Simulation summary

Task: estimate the hybrid DFT (HSE06) result for the IrInO₄ (001) surface [P2/c] (5.3 Å thick layer) (remark: doubtful).
Answer: CBM depth below vacuum 5.6 eV

Task: estimate the SOGGA result for the Cd₂SnS₂Se (112̄0) surface [P3m1] (7.9 Å thick layer).
Answer: CBM depth below vacuum 3.9 eV

Q: What does HISS give for a (100)-oriented slab of Ba₂MgF₆ (thickness: approx. 8 Å, indexing: ordered cell, substitution: H for outermost F)?
A: The CBM depth below vacuum is 1.1 eV.

Q: What does DFT (r2SCAN) give for the Sr₃In₂As₄ (110) surface [C2/m] (12.1 Å thick layer)?
A: The CBM depth below vacuum is 2.5 eV.

Task: estimate the rMS-RPBEl result for the RbCrF₆ (112̄0) surface [R3̄] (7.5 Å thick layer).
Answer: CBM depth below vacuum 7.2 eV

Task: estimate the DFT (PBEsol) result for a 2D form of As₂Se₃.
Answer: CBM depth below vacuum 4.4 eV

Task: estimate the vdW-DF-cx result for the (11-20) surface of Cd4ZnS4Te [R3m] (8.3 Å film).
Answer: CBM depth below vacuum 4.0 eV

Task: estimate the DFT (r2SCAN) result for the SrBiBS₄ (110) surface [C2/m] (11.2 Å thick layer).
Answer: CBM depth below vacuum 3.3 eV

Q: What does HSE06+D3 give for a sheet of SnGeSSe3 [P21/m] (2 layers)?
A: The CBM depth below vacuum is 5.4 eV.

Task: estimate the DFT (LDA) result for the Ga₂AlP₂Sb (100) surface [Imm2] (8.0 Å thick layer).
Answer: CBM depth below vacuum 4.3 eV

Task: estimate the DFT (r2SCAN) result for a sheet of YBiO2I2 (remark: doubtful).
Answer: CBM depth below vacuum 4.2 eV

Task: estimate the HISS+SOC result for the (010) surface of Cd3S2Te [Fdd2] (19.2 Å film).
Answer: CBM depth below vacuum 4.1 eV

Q: What does DFT (r2SCAN) give for the ZnAl₂Se₄ (101) surface [I4̄2m] (9.7 Å thick layer)?
A: The CBM depth below vacuum is 3.8 eV.

Task: estimate the DFT (PBEsol) result for the NaBeP (112̄0) surface [P6̄m2] (14.6 Å thick layer).
Answer: CBM depth below vacuum 3.6 eV

Q: What does DFT (r2SCAN) give for a (001)-oriented slab of PtN₂ (t ≈ 12 Å, outermost N atoms replaced with Sb)?
A: The CBM depth below vacuum is 3.9 eV.

Q: What does r2SCAN+D3(BJ) give for the Hg₃Zn₂Te₅ (100) surface [C2] (10.0 Å thick layer)?
A: The CBM depth below vacuum is 3.9 eV.

Task: estimate the HSEsol result for the (100) surface of MgAg2SiS4 [I-42m] (8.2 Å film).
Answer: CBM depth below vacuum 4.7 eV

Task: estimate the hybrid DFT (HSE06) result for the Rb₂LiTiCl₆ (101̄0) surface [P3̄m1] (12.1 Å thick layer).
Answer: CBM depth below vacuum 2.6 eV

Q: What does PBEsol+D3 give for the Zn₅S₄Te (100) surface [I4̄] (17.4 Å thick layer)?
A: The CBM depth below vacuum is 3.9 eV.

Q: What does DFT (PBEsol) give for the (010) surface of In2AlSb3 [Imm2] (13.6 Å film)?
A: The CBM depth below vacuum is 3.9 eV.

Q: What does DFT (r2SCAN) give for the In₂Al₂NP₃ (112̄0) surface [P3m1] (3.8 Å thick layer)?
A: The CBM depth below vacuum is 3.4 eV.

Q: What does hybrid DFT (HSE06) give for the HfMoO₄ (100) surface [Cmmm] (6.7 Å thick layer) (remark: doubtful)?
A: The CBM depth below vacuum is 4.6 eV.

Q: What does r2SCAN+D3(BJ)-ATM give for the (100) surface of LiBaGaP2 [C2/m] (21.6 Å film)?
A: The CBM depth below vacuum is 2.6 eV.

Task: estimate the rev-vdW-DF2 result for a 2D form of ZrTeSe₄ [C2/m] (2-layer slab).
Answer: CBM depth below vacuum 4.8 eV